Within PBEsol, chalcopyrite CdSiAs2 (space group I-42d) (+1% uniaxial strain along [001]) is found to have a volume of 23.8 Å³/atom.
Within PBEsol, VRe (space group P2_1/m, monoclinic) is found to have a volume of 13.7 Å³/atom.